glassy Sb₃₈S₆₂ was studied in r2SCAN with HSE06's shift, where its calculated E_Tauc equals 2.031 eV and its RI at 1550 nm equals 2.620.
The point defect Mo_Te in MgMoTeO₆ (P2₁2₁2) (at the allowed chemical potentials that minimize its formation energy) was studied in r2SCAN+rVV10 with HSE06 band edges (remark: further charges may be stable), where its E_form at the VBM (q = +1) equals -0.28 eV.
a-Ti₀.₉Sm₀.₁O₁.₁₉N₀.₅₁/1L-MoS₂ was studied in r2SCAN (remark: a learned potential made the glass; this method failed its lab check), where its gate insulator density ρ_ins equals 4.053 g/cm³ and its electronic contribution to the insulator's dielectric constant equals 5.951.
Nb on W's site in Rb2WO4 (C2/m) (in the growth that favours it most) was studied in r2SCAN with HSE06 band edges (remark: further charges may be stable), where its E_form (E_F at midgap) equals 0.74 eV.
Within r2SCAN, TaWIr₂ (Pmma) is found to have a tantalum electric field gradient (V_zz) of -0.83 ×10²¹ V/m², an EFG asymmetry (Ta) of 0.90, a magnitude of the Ta quadrupole coupling constant of 63.6 MHz, a max. NQR freq. (Ta) of 12.4 MHz and an EFG asymmetry (W) of 0.50.
Zr on Ga's site next to a vacancy of O in beta-Ga2O3 (C2/m) was studied in HSE06 (remark: Zr_Ga–v_O(+3) is lower with its parts further apart), where its magnetic moment (q = +3) equals 0 μB.
double perovskite Sr₂FeIrO₆ (C2/m) was studied in r2SCAN+U, where its iridium electric field gradient (V_zz) equals 0.54 ×10²¹ V/m², its EFG asymmetry (Ir) equals 0.12, its magnitude of the Ir quadrupole coupling constant equals 10.6 MHz and its max. NQR freq. (Ir) equals 5.30 MHz.
BaRh₂P₂ (I4/mmm) was studied in r2SCAN, where its thermal expansion coefficient along the a axis at room temperature equals 17.3 10⁻⁶/K, its α_b (300 K) equals 17.3 10⁻⁶/K and its c-axis CTE at room temperature equals 4.3 10⁻⁶/K.
Rb6Co3Cl14 (P1) was studied in r2SCAN+U+rVV10, where its valence band effective density of states N_v at room temperature equals 6.8e+20 cm^-3, its energy separation to the next valence band of the same spin equals 0.00 eV and its energy distance to the opposite-spin VBM equals 0.29 eV.
Within r2SCAN, Lu2Co7 (R-3m) is found to have an unscreened plasma frequency of 3.26 eV, an rms band velocity at the Fermi level of 2.69 ×10⁵ m/s, a ρλ of 16.1 ×10⁻¹⁶ Ω m², an ω_p,min of 3.16 eV, a maximum Drude plasma frequency of 3.45 eV and a product of bulk resistivity and mean free path (ρ_0λ) along the optimal axis of 15.8 ×10⁻¹⁶ Ω m².
Within r2SCAN+SOC, TlMnRuO₆ (P312) is found to have a manganese orbital moment m_orb for the [0 0.12 1] spin direction of -0.018 μB, a ruthenium orbital moment m_orb for the [0 0.12 1] spin direction of -0.018 μB, a manganese orbital moment m_orb for the [0 1 −0.13] spin direction of -0.017 μB, a ruthenium orbital moment m_orb for the [0 1 −0.13] spin direction of -0.012 μB and an oxygen orbital moment m_orb for the [0 1 −0.13] spin direction of 0.003 μB.
Within HSE06+SOC, Bi₃In₅S₁₂ (C2/m) is found to have a relaxation-time-normalized conductivity at 900 K (undoped, third-highest principal value) of 9.2e-06 ×10¹⁸ per Ω m s.
Mg2HfNb3N6 (C2/m) was studied in r2SCAN, where its daylight transmittance of a 10 nm film equals 50 %.
Within r2SCAN, CuAuF6 (P21/c) is found to have an rms atomic displacement of copper per Cartesian direction at 0 K of 0.038 Å, an rms atomic displacement of gold per Cartesian direction at 0 K of 0.030 Å and an rms atomic displacement of fluorine per Cartesian direction at 0 K of 0.066 Å.
Within r2SCAN+SOC, p-type carriers in HfP₂ (Pnma) (remark: The undoped crystal's own electrons and holes change the coefficient by 10 μV/K or more up to 10²¹ per cm³ at 300 K, up to 10²¹ at 600 K and up to 10²¹ at 900 K, and the second set's often at heavier doping and lower temperature too. Those values, of which some even have their sign reversed, hang on the overlap, and on giving electrons and holes the same relaxation time. r2SCAN can close a real gap. HSE06 gives these bands no gap) is found to have a Seebeck coefficient (1e+19 cm⁻³ doping, 900 K) of -8 uV/K and a Seebeck coefficient (1e+21 cm⁻³ doping, 900 K) of 7 uV/K.
Cs3(B12H12)Br (R-3m) (at 300 K) was studied in r2SCAN, where its 50% thermal conductivity accumulation frequency at 100 nm grain size equals 31 cm^-1 and its 90% thermal conductivity accumulation frequency at 100 nm grain size equals 60 cm^-1.